Simulation summary

Within PBEsol, the (11-20) surface of rhombohedral LaGaO3 (R-3c) (11.1 Å film) is found to have an electron affinity of 3.50 eV.
A Vac_O⁰ center in NiP2O6 (No. 162) (27-atom cell) was studied in r²SCAN (remark: not the ground state; doubtful), where its calculated widest gap near the Fermi level equals 1.223 eV.
an InGaAsBi(11-20) slab (No. 160) (8.8 Å film) was studied in PBEsol, where its mean distance to the nearest neighbour equals 2.561 Å, its distance between the film's outermost nuclei equals 7.443 Å and its shortest distance between two atoms equals 2.424 Å.
Within rev-vdW-DF2, MnTiO3-II is found to have a calculated widest gap near the Fermi level of 0.824 eV and a calculated gap between filled and empty levels of 0.824 eV.
Within WC, SiGeC2 (No. 157) (remark: doubtful: it includes the strain energy of another functional's geometry) is found to have a formation energy of 0.30 eV per atom.
A 2D slab of GeSe was studied in PBE, where its lattice constant a equals 3.975 Å, its mean distance to the nearest neighbour equals 2.542 Å, its height between the outermost atoms equals 2.590 Å and its mean distance from Se to its 3 nearest neighbours equals 2.620 Å.
P substituting for Te (site 2 of 3) in Ga4Te3Se (P3m1) (1 in 12) was studied in PBE+D3(BJ) (remark: doubtful), where its substitution energy equals 0.63 eV.
Within PET-MAD-S 1.6+D3(BJ) (machine-learned potential), the (100) surface of In4GaAs5 (Imm2) (8.6 Å film) is found to have a surface energy of 0.69 J/m².
SiSn (No. 40) was studied in PBEsol, where its lattice constant a equals 5.244 Å, its lattice constant b equals 6.315 Å and its lattice constant c equals 10.26 Å.
Within HSE06@PBE, a 2D slab of alpha-SnS (2 layers) is found to have an ionization energy of 4.75 eV. Experimentally, SnS (Pnma) has an ionisation energy of 4.71 eV (single crystal, 300 K, XPS).
A Nb_Ti⁰ center in TiNbRu4Al2 (No. 166) (32-atom cell, from the pure elements) was studied in r²SCAN, where its formation energy equals 0.28 eV.
Within PBEsol, Sr3ZrTiRuO9 (P3m1) is found to have a lattice constant a of 5.610 Å and a lattice constant c of 6.890 Å.
A (010) surface slab of IrPt (about 8 Å thick, with Co for the outermost Ir) was studied in PBEsol, where its mean distance to the nearest neighbour equals 2.554 Å, its height between the outermost atoms equals 5.665 Å and its distance from a replaced site to the nearest atom of the rest of the film equals 2.534 Å.
The (101) surface of AuTl2 (I4/mcm) (8.9 Å film) was studied in PBEsol, where its calculated band gap equals 0.00 eV. In experiments on bulk AuTl2 (CuAl2 type (C16), metastable, I4/mcm), the band gap is 0 eV (a metal, no gap).
Sc3InGa2N6 (No. 12) was studied in PBE (remark: doubtful: the cell and its end members may not have kept one structure), where its energy of mixing from ScGaN2 and ScInN2 in the P4/mmm structure equals 1.151 meV/atom.
A neutral Ga interstitial in Ga2AlP2As (P3m1) (24-atom cell, from the pure elements) was studied in PBEsol+D3 (remark: doubtful: it includes the strain energy of another functional's geometry), where its formation energy equals 2.58 eV.